First-principles data

Pt (platinum) (Fm-3m, #225), shear plane (110), shear direction [1-10], remaining stresses zero
functional: r²SCAN
remark: a lower, probably false magnetic state was set aside
separation of the neighboring platinum atoms pulled apart most when sheared to 0% strain: 2.786 angstrom
separation of the neighboring platinum atoms pulled apart most when sheared to 1.4% strain: 2.796 angstrom
separation of the neighboring platinum atoms pulled apart most when sheared to 3.5% strain: 2.813 angstrom